bare CoSi2(111), ending in a Si-Co-Si trilayer, surface Co atom (bonded to 7 Si, and to B of the adsorbate; 0.4 Å below the adsorbate-free surface's top heavy atom) beside reacted BF3 (split into BF2 (on Co) and F (on Si)), coverage 0.91 per nm² by r2SCAN ΔSCF on r2SCAN+rVV10 geometries (remark: its lab check passed, but had no case like this; other products may be lower) → Co 2p3/2 binding energy shift relative to the substrate peak 0.05 eV, Co 2p3/2 BE shift from the substrate line (initial-state part only) 0.18 eV, screening component of the substrate-referenced cobalt 2p3/2 binding-energy shift -0.13 eV
pristine Co(0001), surface Co atom (bonded to 9 Co, and to N of the adsorbate; level with the adsorbate-free surface's top heavy atom; one of 2 alike) beside reacted NF3 (split into N (on Co) and 3 × F (on Co)), adsorbed at an areal density of 1.19/nm² by r2SCAN ΔSCF on r2SCAN+rVV10 geometries (remark: its lab check passed, but had no case like this; other products may be lower; about the mean of a spin-split line) → Co 2p3/2 binding energy shift relative to the substrate peak 0.18 eV, Co 2p3/2 BE shift from the substrate line (initial-state part only) 0.17 eV, screening component of the substrate-referenced cobalt 2p3/2 binding-energy shift 0.01 eV
bare Ir(111), Co atom (bonded to 5 C, and to 3 Ir of the surface) of intact adsorbed CoCp2, coverage 0.98 per nm² by RPBE ΔSCF on r2SCAN+rVV10 geometries (remark: not checked against measurements; partly dissociated, with a bond stretched by over 18%; less sure for a transition metal in a compound) → core-level Co 2p3/2 binding-energy shift (relative to Co bonded to 7 C in gaseous CoCp(CO)2, after adding the adsorbate-free surface's work function) -2.42 eV